MgO in the rock-salt structure with Be occupying 6 of the 16 Mg sites in the cell, lowest-energy config. found, stress σ = 0, s.g. P1 by HSE06 on r²SCAN+rVV10 geometries (remark: not checked against measurements; the rock-salt cell is probably only metastable; the rock-salt cell is far from its ideal form) -> theoretical band gap 5.6 eV
cubic rock salt Al$_{0.67}$Sc$_{0.33}$N:O (O on 6.25% of anion sites) with compensating cation vacancies on 2.08% of cation sites, cell and ions relaxed to zero stress, single Al$_{31}$Sc$_{16}$N$_{45}$O$_{3}$ SQS cell by HSE06 on r²SCAN+rVV10 geometries (remark: this method missed its lab check) -> theoretical band gap (counting any defect levels) 2.5 eV
HfO$_{2}$ in the tetragonal P42/nmc phase with 6.25% aluminum and 6.25% tantalum substitution on the cation sublattice, polar-phase (001) in-plane lattice, ε$_{∥}$ = +2%, this phase in its lowest-energy epitaxial orientation, single quasirandom Hf$_{28}$Al$_{2}$Ta$_{2}$O$_{64}$ supercell by DFT (r2SCAN) (remark: not checked against measurements; the tetragonal cell is distorted, and is tetragonal only on average) -> theoretical band gap (counting any defect levels) 4.5 eV
polar orthorhombic (Pca21) Hf$_{0.5}$Zr$_{0.5}$O$_{2}$ with Dy on 6.25% of the cation sites and compensating vacancies on 1.56% of the O sites, σ = 0, Hf$_{15}$Zr$_{15}$Dy$_{2}$O$_{63}$ SQS (one configuration), homogeneous P reversal through P4_2/nmc by HSE06 on r²SCAN+rVV10 geometries (remark: 4f levels left out) -> theoretical band gap (at the transition state) 5.3 eV
a stack of MoSe2, MoSe2 and WSe2 (bottom to top) in AbA BaB AcA stacking, sites lettered from the bottom, anions in capitals, strained to a common lattice by HSE06 on r²SCAN+rVV10 geometries (remark: not checked against measurements) -> theoretical band gap 1.6 eV
wurtzite-structure GaN containing 16.7 at.% zinc and 16.7 at.% silicon relative to total cations, zero external stress, single Ga$_{32}$Zn$_{8}$Si$_{8}$N$_{48}$ SQS cell, concerted ferroelectric switching via layered hexagonal geometry by HSE06 on r²SCAN+rVV10 geometries -> theoretical band gap (at the transition state) 2.5 eV
monoclinic (P21/c) HfO2 with Dy on 12.5% of the cation sites and compensating vacancies on 3.12% of the O sites, stress-free, one quasi-random Hf28Dy4O62 cell by HSE06 on r²SCAN+rVV10 geometries (remark: not checked against measurements; 4f levels left out) -> theoretical band gap (counting any defect levels) 5.3 eV
sphalerite-type Al$_{0.67}$Sc$_{0.33}$N with La occupying 12.5% of the cation sublattice, cell and ions relaxed to zero stress, single Al$_{26}$Sc$_{16}$La$_{6}$N$_{48}$ SQS cell by HSE06 on r²SCAN+rVV10 geometries (remark: this method missed its lab check) -> theoretical band gap (counting any defect levels) 3.2 eV